Simulation summary

1. 3C-SiC (F-43m), Pt on Si's site, 3C polytype, charge -1, spin 3/2, about Td symmetry, nucleus: C with 3 Si at 1.85 Å and 1 Pt at 2.07 Å, 2.07 Å from the atom with the most spin, mean of 4 alike: HSE06 isotropic ¹³C hyperfine coupling a 7.82 MHz, axial ¹³C hyperfine coupling b (A∥ = a + 2b) 6.41 MHz, net spin on the atom (in its Voronoi cell) 0.270 electrons, net s spin on the atom (in its PAW sphere) 0.007 electrons, net p spin on the atom (in its PAW sphere) 0.128 electrons
2. C (Fd-3m), Zr on C's site, charge +1, spin 1/2, about Cs symmetry, nucleus: C with 4 C at 1.51 to 1.55 Å, 2.25 Å from the atom with the most spin, mean of 2 alike: DD-PBE0 on HSE06 geometries isotropic ¹³C hyperfine coupling a 8.82 MHz, axial ¹³C hyperfine coupling b (A∥ = a + 2b) 2.06 MHz, net spin on the atom (in its Voronoi cell) 0.014 electrons